DFT results

| formula | system | theory | remark | result |
|---|---|---|---|---|
| O-site F in amorphous In-Ga mixed oxide ([In]:[Ga] = 2:1) | at the oxygen site with four indium nearest neighbours at 2.12, 2.15, 2.24 and 2.26 Å prior to defect formation | HSE06 | a learned potential made the glass; not checked against measurements; one site in one model; one of its charges may have a lower form; it settled at another place or with other bonds; includes a lasting rearrangement of the glass | charge-state transition level (-1/+1) under the CBM -1.33 eV |
| oxygen interstitial defect in amorphous In-Ga-Zn oxide of metal composition In:Ga:Zn = 3:1:1 | site hosting a peroxo group at defect charge 0, one O having Zn and In neighbors at 1.99 and 2.18 Å respectively, its partner three In at 2.15, 2.24 and 2.64 Å | DD-PBE0 | a learned potential made the glass; not checked against measurements, and a related check on crystals missed; one site in one model; includes a lasting rearrangement of the glass | charge-state transition level (-2/0) under the CBM 0.82 eV; charge-state transition level (-2/0) referenced to the VBM 2.15 eV |
| a-Ga-Zn-O (Ga:Zn = 2:1) containing an O_i defect | at a site where it rests at charge 0 as a peroxide ion, with O bonded to Ga at 1.90 Å, and O bonded to Zn at 2.05 Å, Zn at 2.08 Å, Ga at 2.19 Å | r2SCAN | a learned potential made the glass; not checked against measurements, and a related check on crystals missed; the RPA puts such levels lower in energy; one site in one model; includes a lasting rearrangement of the glass | charge-state transition level (-2/0) under the CBM 1.04 eV |
| oxygen vacancy in 5:1:6 amorphous In-Ga-Zn oxide (In:Ga:Zn cation ratio) | mean across sites | HSE06 | a learned potential made the glass; not checked against measurements; the RPA puts such levels lower in energy; leaves out sites that trap nothing, so probably too deep for the whole film; some of its traps are shallow in r2SCAN, and may ionise in a larger cell | thermodynamic +2/0 transition level measured down from the CBM, both charges on a single site -0.09 eV |